Within r²SCAN+rVV10//rev-vdW-DF2, CH3OH* dissociation into CH3* and OH* on Mo(110) with 3.6 preadsorbed PF3 per nm² (simulation cell of 1.12 nm² in the surface plane) (remark: not checked against measurements) is found to have a surface reaction energy ΔE, each adsorbate in its own cell of -1.95 eV.
The point defect N(i) in monoclinic AuAl (P21/m, #11) (unit cell angle β = 92°) was studied in DFT-r2SCAN (remark: not checked against measurements; a lower pair with a displaced host atom isn't counted), where its defect formation energy relative to the lowest-energy N site at the Au-rich limit where a native defect becomes spontaneous equals 0.83 eV, its defect formation energy relative to the lowest-energy N site at the Al-rich limit where a native defect becomes spontaneous equals 1.79 eV and its E_f − E_f,min for N sites at mid-range chemical potentials equals 1.31 eV.
The point defect P(O) in ZnO (net magnetization 1 μB (q = +2), 0 μB (q = +1)) was studied in DFT-r2SCAN (remark: one charge is never the lowest (negative U); the spin is unsure; such barriers missed their lab check, and real ones can be far lower), where its classical activation energy for electron capture at charge +2, from the CC diagram equals 0.02 eV, its Eb (Marcus), electron capture, q = +2 equals 0.02 eV, its classical activation energy for hole capture at charge +1, from the CC diagram equals 0.07 eV and its hole capture barrier from Marcus theory (initial charge state +1) equals 0.06 eV.
Within ωB97M-V on a saddle from the learned potential OrbMol-v2, the gas-phase protolysis Cu(hfac)(cod) + HCl → Cu(cod)Cl + Hhfac (Hhfac: hexafluoroacetylacetone (enol), cod: 1,5-cyclooctadiene, hfac: hexafluoroacetylacetonate) (remark: not checked against measurements; DFT didn't confirm this saddle) is found to have an Eel(TS) − ΣE_el(isolated reactants) for the singlet path of -3.3 kJ/mol.
2D NbOClBr of NbOI2 type with alternating Cl–Br bridge order and metal pairing across Cl (antipolar phase with polarization reversed in every other row of cells, on the polar lattice) was studied in r²SCAN+rVV10 (remark: not checked against measurements), where its energy difference ΔE (this structure minus the polar one) equals 0.6 meV per 8-atom cell.
Within DFT-r2SCAN, a Ga atom (bonded to 5 O; 2.91 Å from the defect) at an O vacancy holding one H (charge -1; as H on metal; the missing O was bonded to 2 In and 2 Ga; nearest metals In at 1.6 Å, In at 2.0 Å, Ga at 2.2 Å, Ga at 3.0 Å and Ga at 3.3 Å) in amorphous ternary oxide containing indium and gallium in a mole ratio of 2 to 1 (remark: not checked against measurements; a learned potential made the glass; it may ionize in a larger cell; metals trap two of the electrons, and in HSE06 such forms are almost never as stable as charge +1; includes a lasting rearrangement of the glass; without the cell's charged background, about 0.2 eV higher per unit of positive charge; with the core hole its sign may differ) is found to have an initial-state ΔBE(Ga 1s) vs. the Ga mean in the defect-free film of -0.22 eV and an initial-state ΔBE(Ga 1s) vs. the same atom without the defect of -0.31 eV.
an isolated Pd atom on a single MoSe2 layer (unreacted with the surface) was studied in r²SCAN+rVV10 (remark: this method missed its lab check), where its −E_ads, relative to the free atom (positive for stable adsorption) equals 2.48 eV.
titanium substituted for cobalt at the Σ11 (113)[1-10] symmetrical tilt grain boundary in fluorite-structured CoSi2 (one segregated atom for every 0.94 nm² of boundary) was studied in DFT-PBEsol (remark: not checked against measurements; the solute relaxes over 1 Å off that site), where its segregation energy from its most stable form, off the lattice sites beside an empty Co site, in bulk CoSi2 (negative if bound) (most stable site) equals -1.20 eV.
subsurface N migration toward the (110) surface of W (N coverage 10.5 nm⁻² (6 per cell), least strongly bound atom, lowest-energy site at depth 2.15–4.3 Å → lowest-energy subsurface site at depth ≤ 2.15 Å, others stay on the surface) was studied in RPBE on rescaled rev-vdW-DF2 geometries (remark: not checked against measurements), where its Ea (overall, without ZPE) equals 1.18 eV.
The Ga(Si)–B(Si) center in alpha-quartz SiO2 (P3221, #154) (minimum-energy configuration at every charge state) was studied in DFT-HSE06 (remark: the pair may not be bound; not checked against measurements), where its strain derivative of the defect formation energy, dE_f/dε, for biaxial tension in the (001) plane, q = -2, EF at the VBM equals 6 meV/%, its rate of change of the formation energy with uniaxial-stress tensile strain along [100], q = -2, Fermi energy at the valence band edge, lowest value over orientations equals -20 meV/% and its maximum strain derivative of the defect formation energy over orientations, uniaxial tension along [100], charge state -2, Fermi level at the VBM equals 27 meV/%.
Within HSE06 ΔSCF on r²SCAN+rVV10 geometries, a C atom (bonded to 3 H and C; one of 6 alike) of intact adsorbed 2,2,6,6-tetramethyl-3,5-heptanedione (enol) on amorphous Al2O3 with a surface OH density of 7.2 nm⁻² (adsorption density 0.45 nm⁻²) (remark: not checked against measurements; one small patch, and a learned potential made the glass; the surface is metastable, as it has a lower form) is found to have a core-level C 1s binding-energy shift (relative to C bonded to 3 H and C in gaseous Hthd, a mean over 6 such atoms) of -0.28 eV.
Within r²SCAN+rVV10, lithium- and hafnium-codoped wurtzite GaN, with 12.5% and 25% of cation sites occupied, respectively (stress-free, one Ga30Hf12Li6N48 SQS, homogeneous ferroelectric reversal along the path through the layered-hexagonal nonpolar reference) (remark: this method missed its lab check; real films switch at far lower fields) is found to have a homogeneous-switching coercive field from the path's steepest slope, forward of 13.5 MV/cm and an intrinsic switching field from the maximum slope of the energy path, backward of 14.6 MV/cm.
Within DFT-r2SCAN, diffusion of the interstitial F along the (211) twin boundary in C11b MoSi2 (remark: not checked against measurements; some host atoms leave their sites in the lowest form) is found to have a segregation energy of the defect from the MoSi2 lattice interior (negative = trapped at the boundary) of -2.89 eV.
titanium on Al sites in the Al3Sc(111) / Ta-terminated WC-type TaN(0001) coincidence interface (substitutional solute on the Al sublattice at 3.6 Å from the interfacial plane, 0.87 nm² per solute, 1:4 supercell matching, rotation 0°, in-plane strain in TaN of -1.6% and -1.6%) was studied in DFT-r2SCAN (remark: not checked against measurements; an idealized interface, with no sites tried inside the TaN), where its E_seg vs. substitutional solute in bulk Al3Sc (E_seg < 0: segregation favored) equals 0.34 eV.
the surface reaction SiH3N(C(CH3)(NCH(CH3)2))(CH(CH3)2)(ads) → SiH2N(C(CH3)(NCH(CH3)2))(CH(CH3)2)(ads) + H(ads) on NiSi2(111) (Si termination) was studied in r²SCAN+rVV10//rev-vdW-DF2 (remark: the same calculation in rev-vdW-DF2 missed its lab check; a lower, chelated state may have been missed), where its activation barrier relative to the adsorbed reactant equals 0.66 eV.
O vacancy with added F near the amorphous Al2O3/amorphous SiO2 interface (2.1 Å deep in a-Al2O3, measured from interface 1) was studied in HISS (remark: one site in one model; an unsure charge correction; a lower structure may be missing; not checked against measurements), where its energy gain on capture of a free F atom (positive if bound), Fermi level at the a-Al2O3 valence band maximum equals 2.17 eV and its detachment energy of fluorine as a free atom when the Fermi level lies at midgap of amorphous Al2O3 equals 5.42 eV.
The point defect W(i) in baddeleyite-type HfO2 (minimum-energy configuration at every charge state) was studied in DFT-r2SCAN (remark: the spin is unsure; not checked against measurements), where its lowest principal elastic dipole moment at charge 0 (positive sign: defect expands the lattice) equals 6.5 eV, its intermediate principal elastic dipole component, charge 0 (sign convention: positive = expansive) equals 15.6 eV and its largest principal value of the elastic dipole tensor in charge state 0 (positive for lattice expansion) equals 24.7 eV.
α-phase Ga2O3 (space group R-3c) with 3.12% of the Ga atoms replaced by Si (1.3×10²¹ cm⁻³) (regularly spaced neutral dopants, constrained to the pristine r2SCAN cell, no SO coupling) was studied in LAK on r²SCAN geometries (remark: not checked against measurements), where its root-mean-square matrix element for electron scattering by dopants, multiplied by the cell volume, at wavevector transfer 0.70 Å⁻¹ and 1.31 eV from the band edge equals 20 eV Å³.
A C atom (bonded to 2 H and O, and to Ir of the surface) of intact adsorbed HCHO on Ir(111) with one fcc-bound O atom per four top-layer Ir atoms (2×2 periodicity) (adsorption density 0.98 nm⁻²) was studied in r²SCAN+rVV10 (remark: at best metastable, as a reacted form is lower), where its carbon–hydrogen bond length equals 1.09 angstrom, its carbon–oxygen bond length equals 1.42 angstrom, its C–Ir(surf) bond length equals 2.08 angstrom and its perpendicular height above the outermost heavy atom of the adsorbate-free substrate equals 0.8 angstrom.
An O atom (bonded to 3 In and 1 Zn; 2.65 Å from the defect) at an O vacancy with one H 2.8 Å away (charge -1; as H on metal; the missing O was bonded to 2 In and 1 Zn; the metals nearest to the vacant site are In at 1.8 Å, Zn at 1.9 Å, In at 2.5 Å, Zn at 2.7 Å and In at 3.6 Å) in amorphous ternary oxide containing indium and zinc in a mole ratio of 5 to 1 was studied in DFT-r2SCAN (remark: not checked against measurements; a learned potential made the glass; it may ionize in a larger cell; metals trap two of the electrons, and in HSE06 such forms are almost never as stable as charge +1; without the cell's charged background, about 0.2 eV higher per unit of positive charge; with the core hole its sign may differ), where its initial-state ΔBE(O 1s) vs. the O mean in the defect-free film equals 0.14 eV and its initial-state ΔBE(O 1s) vs. the same atom without the defect equals 0.10 eV.
an isolated Mg adatom at a close-packed step edge of Ag(100) was studied in transition-state theory on RPBE with r²SCAN+rVV10's prefactor (remark: the same calculation in r2SCAN+rVV10 missed its lab check on barriers), where its rate constant k(25 °C) per path for terrace hops equals 2e+07 s⁻¹, its rate constant k(100 °C) per path for terrace hops equals 2.4e+08 s⁻¹, its rate constant k(250 °C) per path for terrace hops equals 4.1e+09 s⁻¹ and its rate constant k(400 °C) per path for terrace hops equals 2e+10 s⁻¹.
The band of the symmetric Ru-F stretch of F bonded to three Ru (2 modes per cell) at the reacting site before the step WF4* → WF3* + F* (earlier: WF6 dissociates at its bond to F, then the fragment gives F to the face) on clean Ru(0001) (lateral cell size 1.0 nm²) was studied in DFT-PBEsol (remark: such values missed their lab check in r2SCAN+rVV10), where its intensity-weighted ⟨ν̃_harm⟩ equals 386 1/cm.
The V_Ti–Br complex in tetragonal TiAl (P4/mmm, #123) (Br with 4 Ti and 8 Al neighbors, incl. Ti vacancy formation, μ_Br from HBr with H2 as product, μ_Ti from pure Ti) was studied in PBEsol on rescaled r²SCAN geometries (remark: not checked against measurements; run without spin, though r2SCAN would give the crystal moments), where its solution energy without ZPE correction equals 2.20 eV and its energy of solution corrected for zero-point vibrations using r2SCAN frequencies equals 2.19 eV.
Within DFT-HSE06, the point defect Hg(Sn) in rutile SnO2 (charge -1, spin 1/2, about C2h symmetry, nucleus: O with 2 Sn at 2.03 Å and 1 Hg at 2.14 Å, 2.14 Å from the atom with the most spin, mean of 2 alike) is found to have an a_iso(¹⁷O) of -72.3 MHz, a ¹⁷O anisotropic HFCC A_aniso (A∥ = A_iso + 2A_aniso) of -25.8 MHz, an oxygen-17 quadrupole coupling constant (QCC) of 8.01 MHz, an EFG asymmetry parameter η of 0.34, a N↑ − N↓ in the atom's Voronoi cell of 0.155 electrons and a net s-electron spin within the atom's projector augmented-wave sphere of 0.010 electrons.